Ta₂WCo₉ (space group R3m), +1.5% uniaxial strain along [11-20] / EAM (force field) / atomic volume 12 A^3/atom
CrMoC₂ (space group P4/mmm) / MACE-MPA-0 (machine-learned potential) / atomic volume 9 A^3/atom